Calculated properties

crystal  space group  case  functional  remark  result
orthorhombic Al₆RhIr₅  Cmmm  (010) surface, film thickness 6.3 Å  MS0  -  work function 5.10 eV
tetragonal ZnRh₉W₂  P4/mmm  In-for-Zn substitution, 1 out of 4  SOGGA  doubtful: it includes the strain energy of another functional's geometry  substitution energy -0.21 eV
tetragonal ordered Sc₃In₀.₅Ga₀.₅  P4/mmm  neutral vacant Ga site, 32 atoms per supercell  DFT-HSE06  -  density of states within about 0.4 eV of the Fermi level 1.098 states/eV per atom
TiCrMnAl  F-43m  (110) surface, 6.3 Å film  DFT-r2SCAN  doubtful  density of states within about 0.2 eV of the Fermi level 0.643 states/eV per atom; spin polarisation near the Fermi level -26.30 %; largest spin moment on one atom 3.655 μB
tetragonal Al₅Cu₄Ni  P4/mmm  (101) surface, film thickness 11.6 Å  r2SCAN+rVV10  -  work function 4.55 eV
LaCo2P2  P4/nmm  (100) surface, 4.0 Å film  DFT-PBEsol  -  work function 3.57 eV
CaCuSb  P63/mmc  (11-20) surface, 6.6 Å film  DFT-r2SCAN  -  calculated band gap 0.72 eV
Ca3YPt4  I4/mmm  neutral Y-on-Ca antisite (8-fold site), 32-atom cell  DFT-HSE06  doubtful  density of states within about 0.4 eV of the Fermi level 0.283 states/eV per atom
orthorhombic Al₂NiRhLa  Cmme  Cu-for-Rh substitution, 1 out of 6  BLYP  -  density of states within about 0.4 eV of the Fermi level 0.694 states/eV per atom
monoclinic Al₂Ga₃InSb₆  C2  -  DFT-r2SCAN  -  lattice constant a 6.218 Å; lattice constant b 18.66 Å; lattice constant c 6.213 Å
rhombohedral SnCdSeTe  R3m  neutral antisite Te on the Se sublattice, 28-atom cell, μi = μi(pure element)  MACE-MPA-0 (machine-learned potential)  doubtful: it includes the strain energy of another functional's geometry  formation energy 0.07 eV
Ta2NbVO10  Amm2  neutral O vacancy (site 4 of 6), 28-atom cell, from the pure elements  r2SCAN+D3(BJ)-ATM  -  formation energy 4.86 eV
orthorhombic CuSbSe  Pnma  -  DFT-r2SCAN  -  volume 24.8 Å³ per atom
orthorhombic MnMg₂CaSe₄  Fmmm  -  PBEsol+U  -  largest spin moment on one atom 4.530 μB
trigonal AlAu₆La₂  P3̄m1  neutral interstitial H atom, 27-atom cell, μi = μi(pure element)  DFT-HSE06  doubtful: it includes the strain energy of another functional's geometry  formation energy 1.28 eV
B20 RuGe  P213  Li substituting for Ru, 1 in 16  MACE-MPA-0 (machine-learned potential)  -  substitution energy -0.24 eV